First-principles data

GGA-PBEsol run on Zr2NiGe (space group P21/m) finished: ΔEf = -0.71 eV/atom
SevenNet-l3i5 (machine-learned potential) run on Rb2PtS2 (space group Immm) finished: ΔEf = -0.92 eV/atom
optB88-vdW run on Sn2GeSi (space group Pmm2) (remark: doubtful: it includes the strain energy of another functional's geometry) finished: ΔEf = 0.12 eV/atom
GGA-PBEsol run on CoNiGeSi (space group Pmn21) finished: ΔEf = -0.48 eV/atom